DFT results

TaWSi₂ [Pm], on the lattice of TaWAl2; HSE06; density of states within about 0.2 eV of the Fermi energy 0.514 states/eV per atom; Fermi-surface average of v_F 3.860 10⁵ m/s
Hf₂V₂CN₃ [Cmmm]; PBEsol; density of states within about 0.2 eV of the Fermi energy 0.527 states/eV per atom; arithmetic mean of the Voigt and Reuss shear moduli 175.9 GPa; VRH Young's modulus 434.3 GPa; Poisson's ratio (Voigt–Reuss–Hill average) 0.235; polycrystalline P-wave velocity 7.009 km/s; aggregate shear-wave velocity V_S 4.127 km/s
CeIrCoO₆ [P312]; r2SCAN; density of states within about 0.2 eV of the Fermi energy 0.575 states/eV per atom; spin polarization near E_F -99.67 %; highest spin moment of any atom 0.723 μ_B
TaMoSi [P6̄2m]; PBEsol; density of states within about 0.2 eV of the Fermi energy 0.354 states/eV per atom; arithmetic mean of the Voigt and Reuss shear moduli 129.4 GPa; VRH Young's modulus 330.2 GPa; second-order elastic constant C11 413.2 GPa; second-order elastic constant C12 165.5 GPa; second-order elastic constant C13 173.0 GPa
MoPt2Au2 [P-3m1], -1% uniaxial strain along [1-100]; optB86b-vdW; density of states within about 0.2 eV of the Fermi energy 0.869 states/eV per atom
AgLaYAl [F4̄3m], on the lattice of MgLaYAl; LDA (VWN); density of states within about 0.2 eV of the Fermi energy 1.079 states/eV per atom; Fermi-surface average of v_F 2.015 10⁵ m/s
NiGe [I41/amd]; PBEsol; density of states within about 0.2 eV of the Fermi energy 0.712 states/eV per atom; Fermi-surface average of v_F 3.752 10⁵ m/s; Drude plasma energy ħω_p averaged over directions 5.566 eV; ab-plane unscreened plasma frequency 5.934 eV; intraband plasma frequency ω_p (E ∥ c) 4.744 eV; product of resistivity and electron mean free path, averaged over directions 7.723 10⁻¹⁶ Ω m²
Y₂Rh₃Ge [R3̄m]; OFR2; density of states within about 0.2 eV of the Fermi energy 0.549 states/eV per atom
Rh₂AuAl [P4/mmm]; r2SCAN; density of states within about 0.2 eV of the Fermi energy 0.920 states/eV per atom; Fermi-surface average of v_F 3.102 10⁵ m/s
Mo₄Ni₃ [P6/mmm]; PBEsol; density of states within about 0.2 eV of the Fermi energy 1.125 states/eV per atom; arithmetic mean of the Voigt and Reuss shear moduli 104.3 GPa; VRH Young's modulus 277.4 GPa; second-order elastic constant C11 408.9 GPa; second-order elastic constant C12 246.1 GPa; second-order elastic constant C13 146.2 GPa
Ca₂Au [Cmce], +1% uniaxial strain along [100], other dimensions held; r²SCAN+SOC; density of states within about 0.2 eV of the Fermi energy 0.768 states/eV per atom
InTi₂C [R3m], on the lattice of MgTi2C; PBEsol; density of states within about 0.2 eV of the Fermi energy 0.383 states/eV per atom; Fermi-surface average of v_F 3.714 10⁵ m/s
LaNiAl [C2/m]; LAK; density of states within about 0.2 eV of the Fermi energy 0.447 states/eV per atom
LaZn₂Ge₂ [P3̄m1]; HSE06; density of states within about 0.2 eV of the Fermi energy 0.397 states/eV per atom
Ti₂TaWN₂ [P4mm]; PBEsol; density of states within about 0.2 eV of the Fermi energy 0.843 states/eV per atom; arithmetic mean of the Voigt and Reuss shear moduli 114.0 GPa; VRH Young's modulus 295.0 GPa; second-order elastic constant C11 437.4 GPa; second-order elastic constant C12 192.7 GPa; second-order elastic constant C13 163.8 GPa
B₃N₂As [P3m1], at 2 GPa; rev-vdW-DF2; density of states within about 0.2 eV of the Fermi energy 0.082 states/eV per atom
Zr₂BC [Amm2]; r²SCAN+SOC; density of states within about 0.2 eV of the Fermi energy 0.380 states/eV per atom; Fermi-surface average of v_F 4.574 10⁵ m/s
Zr₂TiCu [P4/mmm]; HISS; density of states within about 0.2 eV of the Fermi energy 0.495 states/eV per atom; Fermi-surface average of v_F 3.395 10⁵ m/s
Ge₂SiC [P4̄m2], +1.5% uniaxial strain along [110]; r2SCAN; density of states within about 0.2 eV of the Fermi energy 0.039 states/eV per atom; strain energy E_s 1.826 meV/atom; uniaxial normal stress (compression negative) 2.448 GPa
TaCo₃S₄ [P4̄3m]; BEEF-vdW (remark: not the ground state); density of states within about 0.2 eV of the Fermi energy 0.634 states/eV per atom; spin polarization near E_F -99.33 %; highest spin moment of any atom 1.856 μ_B
PtBiTe [Pmn2₁]; HISS; density of states within about 0.2 eV of the Fermi energy 0.413 states/eV per atom
Zr₂AgAuZn₂ [P6̄m2]; WC; density of states within about 0.2 eV of the Fermi energy 0.576 states/eV per atom
Ba₂Au₂SnSbGe₄ [Amm2]; PBEsol; density of states within about 0.2 eV of the Fermi energy 0.316 states/eV per atom
SrAgPd₂Ga [I4̄m2]; HSE06; density of states within about 0.2 eV of the Fermi energy 0.295 states/eV per atom